compound & symmetry & system & method & result \\
\hline
purple gold (AuAl$_2$) & - & - & HSE06 & D(E) averaged from about 0.2 eV below to about 0.2 eV above E$_F$ 0.266 states/eV per atom; average v$_F$ 12.45 10⁵ m/s \\
Heusler MnCo$_2$Si & Fm$\bar{3}$m & hafnium atom occupying a cobalt lattice site, 1 out of 16 & r2SCAN & D(E) averaged from about 0.4 eV below to about 0.4 eV above E$_F$ 0.266 states/eV per atom; spin polarization around the Fermi energy 68.79 %; net spin magnetization integrated over the cell 41 Bohr magnetons; maximum spin magnetic moment on a single atom 3.287 Bohr magnetons \\